{"formula": "β-Si3N4(0001) with 6.0 OH and 6.0 NH per nm²", "case": "band of the Si-O stretch of OH bonded to Si (one mode per cell) at the reacting site after the step O-H* + SiMe3(NMe2) → O-SiMe3* + HNMe2, 1.5 nm² cell", "xc": "GGA-PBEsol", "remark": "such values missed their lab check in r2SCAN+rVV10; the product may have lower forms", "ν̃_harm [cm^-1]": 906}
{"formula": "Si(100)-(2×1):H with one H bonded to each Si of every dimer", "case": "gain peak (mostly the antisymmetric deformation of CH3 bonded to N; the lower in wavenumber of 2 such) in the infrared difference spectrum (after less before, reacting groups only, field normal to the surface, 20 cm-1 line width) of the step Si-H* + Hf(NEtMe)4 → Si-Hf(NEtMe)3* + HNEtMe, A_cell = 1.2 nm²", "xc": "r²SCAN+rVV10", "remark": "the product may have lower forms", "ν̃_harm [cm^-1]": 1466}
{"formula": "α-cristobalite SiO2(101) with 4.9 single silanols per nm²", "case": "band of the bend of OH bonded to Si (mixed with the Si-O stretch of OH bonded to Si; motion of the slab's own bonds; one mode per cell) at the reacting site before the step O-H* + HfCp(NMe2)3 → O-Hf(NMe2)3* + CpH, 1.6 nm² cell", "xc": "GGA-PBEsol", "remark": "such values missed their lab check in r2SCAN+rVV10", "ν̃_harm [cm^-1]": 991}
{"formula": "clean Mo(110)", "case": "band of the rock of CH3 bonded to C (mixed with the twist of CH2 bonded to C and Zn; the highest in wavenumber of 5 such; one mode per cell) at the reacting site after the step ZnEt2 → ZnEt* + Et*, A_cell = 1.1 nm²", "xc": "GGA-PBEsol", "remark": "such values missed their lab check in r2SCAN+rVV10; the product may have lower forms", "ν̃_harm [cm^-1]": 1184}
{"formula": "clean Ru(0001)", "case": "band of the Ru-O stretch of O bonded to C and Ru (2 modes per cell) at the reacting site before the step W(CO)5* → W(CO)4* + CO* (earlier: W(CO)6 dissociates at its bond to CO), A_cell = 1.0 nm²", "xc": "GGA-PBEsol", "remark": "such values missed their lab check in r2SCAN+rVV10", "intensity-weighted band center in the harmonic approximation [cm^-1]": 337}
{"formula": "Si2N2O", "sg": "Cmc21", "case": "Al on Si's site next to Al on Si's site, charge 0, C1 symmetry, local vibrational mode: the 2nd highest of 2, mainly a stretch of N-Al, in a phonon gap", "xc": "HSE06 at r²SCAN's lattice", "remark": "its lab check passed, but had no case like this; may lie within the host's longitudinal optical band", "ν_harm [cm^-1]": 792}
{"formula": "uncovered amorphous InGaZnO4", "case": "band of the umbrella of CH3 bonded to Ga (mixed with the umbrella of CH3 bonded to two Zn; one mode per cell) at the reacting site after the step AlMe2* → AlMe* + Me* (earlier: AlMe3 monomer dissociates at its bond to Me), A_cell = 1.2 nm²", "xc": "r²SCAN+rVV10", "remark": "such values missed their lab check in r2SCAN+rVV10; one small patch, and a learned potential made the glass; the product may have lower forms", "ν̃_harm [cm^-1]": 1223, "harmonic frequency with H replaced by D [cm^-1]": 951}
{"formula": "gallium phosphide", "case": "(H_i + N_P) complex, charge -1, C2v symmetry, local vibrational mode: the 3rd highest of 6, a bend or wag of H across its bonds to Ga and Ga", "xc": "RPBE at r²SCAN's lattice", "remark": "the cell may be too small", "harmonic frequency calculated in the 64-atom host supercell with one k-point [cm^-1]": 770}